Formula & Space group & Case & Method & Result \\
\hline
CuO & P42/mmc & Si substituting for O, 1 in 16 & DFT (PBEsol) & density of states within about 0.4 eV of the Fermi energy 0.513 states/eV per atom \\
1T-TiTe$_{2}$ & - & - & DFT-LDA & density of states within about 0.4 eV of the Fermi energy 0.571 states/eV per atom \\
monoclinic ordered Zr$_{0.5}$Ti$_{0.5}$Sb & P2$_{1}$ & neutral $\mathrm{Ti_{i}}$, periodic cell with 32 atoms & HSE06 hybrid DFT & density of states within about 0.4 eV of the Fermi energy 0.445 states/eV per atom \\
trigonal ordered Ta$_{1.5}$Nb$_{1.5}$WC$_{2}$ & P3m1 & neutral $\mathrm{V_{Ta}}$ (site 2 of 3), periodic cell with 48 atoms & r2SCAN+SOC & density of states within about 0.4 eV of the Fermi energy 0.401 states/eV per atom \\
Hf3Ru4In & C2/m & - & r2SCAN meta-GGA & density of states within about 0.4 eV of the Fermi energy 0.455 states/eV per atom \\
Ca2Ir4ZnGe3 & P-4m2 & neutral Ca vacancy, 30-atom cell & DFT (PBEsol) & density of states within about 0.4 eV of the Fermi energy 0.360 states/eV per atom \\
rhombohedral Y$_{3}$MgBa$_{3}$Se$_{8}$ & R$\bar{3}$m & $\mathrm{Br_{Se}}$ (6-fold site), 1 out of 16 & DFT (PBEsol) & density of states within about 0.4 eV of the Fermi energy 0.237 states/eV per atom \\
triclinic Ni$_{5}$Rh$_{4}$Fe$_{4}$ & P$\bar{1}$ & neutral $\mathrm{V_{Fe}}$, periodic cell with 26 atoms & DFT (PBEsol) & density of states within about 0.4 eV of the Fermi energy 1.190 states/eV per atom; spin polarisation in the vicinity of the Fermi level -13.12 %; net spin magnetic moment per cell 29.49 Bohr magnetons; largest local spin magnetic moment μ$_{spin}$ 2.828 Bohr magnetons \\
Pt2PdSi4 & R-3m & - & N12 & density of states within about 0.4 eV of the Fermi energy 0.326 states/eV per atom \\
hexagonal PtV$_{3}$Zr$_{2}$ & P6$_{3}$/mmc & - & optB88-vdW & density of states within about 0.4 eV of the Fermi energy 1.079 states/eV per atom \\
trigonal Pt$_{3}$ZrSe$_{5}$Te$_{3}$ & P3m1 & - & HSE06 hybrid DFT & density of states within about 0.4 eV of the Fermi energy 0.254 states/eV per atom \\
tetragonal Pd$_{5}$La$_{2}$P$_{2}$ & P4/mmm & neutral $\mathrm{C_{i}}$, periodic cell with 36 atoms & HSE06 hybrid DFT & density of states within about 0.4 eV of the Fermi energy 0.259 states/eV per atom \\